According to DFT-PBEsol, a (11-20)-oriented hexagonal Hf₄AuGeN₂ surface (P-6m2, No. 187) (6.4 Å slab) has a surface energy per unit area of 1.96 J m⁻². According to optB88-vdW, a (100)-oriented orthorhombic Ca₂PF surface (Pmmn, No. 59) (9.6 Å slab) has a workfunction of 2.41 eV. According to DFT-r2SCAN, the N_O defect (next to 3 Ca and 3 Cd) in trigonal Ca₂CdO₃ (P-3m1, No. 164) (site fraction 1/12) (remark: doubtful: the run may have ended in a false, metastable or unconverged electronic or spin state) has a power reflection coefficient at 589 nm of 9.403 %, a refractive index n (λ = 589 nm) of 1.869 and an optical extinction coefficient at a wavelength of 589 nm of 0.145. According to DFT-PBEsol, the Sb_Bi defect in tetragonal Bi₂O₂Te (I4/mmm, No. 139) (5.56% Sb substitution) has a near-Fermi-level density of states (DOS, window half-width ≈ 0.4 eV) of 0.073 states/eV per atom. According to DFT-r2SCAN, the Co_Si defect in monoclinic Lu₂SiO₅ (P2₁/c, No. 14) (site fraction 1/4) has a net spin magnetisation per cell of 5 Bohr magnetons and a largest local magnetic moment (spin contribution) of 3.059 Bohr magnetons. According to DFT-PBEsol, the v_Si (q = 0) defect (site 6 of 7) in monoclinic TaSi₇C₈ (Cm, No. 8) (32-atom cell, μi = μi(pure element)) has a defect formation energy of 5.69 eV. According to r2SCAN+rVV10, monoclinic Pt₃S₂Se₂Te₂ (C2/m, No. 12) has a near-Fermi-level density of states (DOS, window half-width ≈ 0.4 eV) of 0.228 states/eV per atom. At the DFT-r2SCAN level, the v_Mg (q = 0) defect (site 3 of 3) in orthorhombic Mg₅Sc₃ (Cmmm, No. 65) (32-atom supercell, Mg-rich conditions) shows a defect formation energy of 1.62 eV. At the optB88-vdW level, tetragonal SrZn₁₁ (I4₁/amd, No. 141) (remark: doubtful: it includes the strain energy of another functional's geometry) shows a formation energy from the elements of -0.23 eV per atom. According to DFT-r2SCAN, rhombohedral PtNi₂Sn₄ (R-3m, No. 166) has a near-Fermi-level density of states (DOS, window half-width ≈ 0.2 eV) of 0.321 states/eV per atom. At the DFT-r2SCAN level, the (10-10) surface of NiPo (P63/mmc) (10.8 Å film) shows a surface energy per unit area of 0.51 J m⁻². According to BEEF-vdW, the Au_Cu defect (next to 8 Cu) in beta1-Cu₃Al (Fm-3m, No. 225) (site fraction 1/24) has a near-Fermi-level density of states (DOS, window half-width ≈ 0.4 eV) of 0.270 states/eV per atom. According to DFT-PBEsol, the Hf_Ti defect (3-fold site) in hexagonal Ti₃C₂Si (P6₃/mmc, No. 194) (site fraction 1/24) has a substitution energy of 0.26 eV. At the DFT-r2SCAN level, the v_Cd (q = 0) defect in orthorhombic Ba₂CdTe₃ (Pnma, No. 62) (cell size N_atoms = 48) shows a net spin magnetisation per cell of 2 Bohr magnetons. According to PET-OMat-S (machine-learned potential), a neutral Ni vacancy in TiNi2Si6 (P-3m1) (36-atom cell, from the pure elements) has a defect formation energy of 2.07 eV. According to DFT-HSE06, a (110)-oriented cubic HfPtNiIn surface (F-43m, No. 216) (11.3 Å slab) has a calculated band-gap energy of 0.00 eV. According to r2SCAN+D3(BJ), the N_S defect (site 2 of 3) in monoclinic Ta₂PdS₆ (C2/m, No. 12) (site fraction 1/18) has a substitution energy of 2.17 eV. At the r2SCAN+rVV10 level, the v_Pt (q = 0) defect (site 3 of 5) in tetragonal MoCoPt₁₄ (P4/mmm, No. 123) (cell size N_atoms = 32) (remark: doubtful) shows a net spin magnetisation per cell of 8.899 Bohr magnetons. At the r2SCAN+D3(BJ)-ATM+SOC level, B substituting for N in Ba2IrAgN (P4/mmm) (1 in 6) (remark: doubtful: it includes the strain energy of another functional's geometry) shows a substitution energy of 2.12 eV. At the DFT-PBEsol level, the Cᵢ (q = 0) defect in tetragonal Pt₆ZnSb (P4/mmm, No. 123) (32-atom cell, μi = μi(pure element)) shows a defect formation energy of 2.54 eV. According to DFT-PBEsol, the Bi_S defect (next to 1 S) in monoclinic BaPd₂S₄ (P2₁/m, No. 11) (site fraction 1/16) has a net spin magnetisation per cell of 1 Bohr magnetons and a largest local magnetic moment (spin contribution) of 0.230 Bohr magnetons. At the DFT-PBEsol level, TaW3Mo4Ru4Pt4 (Immm) shows a polycrystalline longitudinal elastic wave velocity vl of 5.764 km s⁻¹, a shear sound speed (polycrystalline) of 3.235 km s⁻¹ and an elastic Debye temperature θD of 436.9 K. At the DFT-HSE06 level, the (010) surface of Ni2GaGe2 (Pmmn) (8.2 Å film) shows a calculated band-gap energy of 0.00 eV. According to MACE-MPA-0 (machine-learned potential), neutral antisite vanadium on the iridium sublattice (site 1 of 2) in hexagonal VCrIr₆ (P-6m2, No. 187) (24-atom cell, μi = μi(pure element)) has a defect formation energy of -0.56 eV.